Calculated properties

[GGA-PBEsol] Au_4/ZrN(100) (clean surface), non-reacted adsorption configuration (remark: the same calculation in r2SCAN+rVV10 missed its lab check): energy of the heaped or upright form less the flat-lying form = 0.81 eV
[GGA-PBEsol] α-cristobalite SiO2(101) slab bearing 4.9 NH2 per square nanometer of surface, band of the umbrella of CH3 bonded to N (3 modes per cell) at the reacting site after the step N-H* + Hf(NEtMe)4 → N-Hf(NEtMe)3* + HNEtMe, 1.6 nm² surface cell (remark: not checked against measurements; one of several forms of this termination; the product may have lower forms): IR intensity per cell with the field normal to the surface = 1.9 km/mol